Computed values

At the r²SCAN level, a (001) slab of ScAu3 (Pmmn) (14.9-Å-thick slab) shows a surface energy of 1.11 J/m2.

According to HSE06, RbVN2 (I-42d) has a calculated band gap of 1.37 eV.

At the SOGGA level, a (100) slab of NbW2Mo8 (C2/m) (16.8-Å-thick slab) (remark: doubtful: it includes the strain energy of another functional's geometry) shows a surface energy of 3.98 J/m2.

According to HSE06, YZr5In6 (Immm) has a calculated band gap of 0.00 eV.

According to PET-OMAD-S (machine-learned potential), MgZn3Pt6Si2 (R3m) has a formation energy of -0.53 eV/atom.

At the LDA level, the (11-20) surface of Sc4PtCu2Al (R-3m) (11.5 Å film) shows a work function of 3.36 eV.

At the r2SCAN+SOC level, a (100) slab of NbIr (Pmma) (20.5-Å-thick slab) shows a work function of 4.26 eV.

According to vdW-DF, a neutral missing germanium atom (VGe) (site 4 of 5) in Ge5Si5C2 (P1) (supercell size: 24 atoms) has a density of states within about 0.4 eV of the Fermi level of 0.200 states/eV per atom.

At the r2SCAN+rVV10 level, TiVAl2 (P4/mmm) shows a density of states within about 0.2 eV of the Fermi level of 0.620 states/eV per atom and a mean Fermi velocity of 3.590 10⁵ m/s.

According to r2SCAN+rVV10, a neutral missing sulfur atom (VS) (next to 3 Bi and 3 Pb) in Pb2Bi2S3Po2 (P-3m1) (36 atoms per supercell, pure elements as reference) has a formation energy of 2.38 eV.

According to PBEsol, a neutral thallium antisite on the rubidium site (TlRb) in RbTl3I4 (Cmmm) (32 atoms per supercell, pure elements as reference) has a formation energy of 1.77 eV.

According to r²SCAN, Al3GaSb3As (R3m) has a bulk modulus of 59 GPa.

At the PBEsol level, a (101) slab of Zr4PtSi (P4/mcc) (8.3-Å-thick slab) shows a work function of 3.68 eV.

According to PBEsol, the (001) surface of FePt2 (I4/mmm) (11.3 Å film) has a mean distance to the nearest neighbour of 2.601 Å, a distance between the film's outermost nuclei of 9.135 Å and a shortest distance between two atoms of 2.584 Å.

At the PBEsol level, an arsenic-on-germanium substitution (AsGe) in scandium monogermanide (C2/c) (substitution level 1/14) shows a substitution energy of -0.41 eV.

According to LDA, a neutral monovacancy (VNa) in bcc sodium (32 atoms per supercell, pure elements as reference) has a formation energy of 0.39 eV. In experiments on Na (bcc, Im-3m), the vacancy formation energy is 0.4 eV.